Simulation summary

- BaCs₄I₆ (space group R-3c, No. 167): r²SCAN+rVV10 formation enthalpy -1.85 eV per atom
- FTi₁₆ (space group P-3m1, No. 164), no spin: r2SCAN meta-GGA formation enthalpy -0.22 eV per atom
- GeK₃Te₃ (space group C2/m, No. 12): r2SCAN meta-GGA formation enthalpy -0.97 eV per atom
- BiCaO₃ (space group R3, No. 146): r²SCAN+rVV10 formation enthalpy -2.06 eV per atom
- KSbClF3 (space group Pbca): r2SCAN meta-GGA formation enthalpy -2.44 eV per atom
- Ti(CO3)2 (space group P21/c): r²SCAN+rVV10 formation enthalpy -2.01 eV per atom
- Li₃S₄Sb (space group Pmn2₁, No. 31): HSE06+D3 formation enthalpy -0.99 eV per atom
- SrPd3In2 (space group P6/mmm): r2SCAN meta-GGA formation enthalpy -0.70 eV per atom